We ran rev-vdW-DF2 on the decomposition of surface-bound PFO to surface-bound PF and oxygen adatom on Rh(100) and found that its O-P distance in the transition state (breaking bond) is 2.09 Å, its magnitude of the transition state's imaginary frequency (rigid slab) is 338 cm-1, its net Bader charge on the adsorbate in the transition state is -0.48 e and its zero-point correction to the forward barrier is -0.04 eV.